DFT results

When a 2D sheet of Ge2PbC3 (biaxial strain ε∥ = +1.2%) is calculated with GGA-PBEsol (remark: doubtful), the WF is 4.27 eV.